DFT results

| formula | space group | functional | density of states within about 0.2 eV of the Fermi level [states/eV per atom] |
|---|---|---|---|
| HfAuAg4 | F-43m | DFT-HSE06 | 0.413 |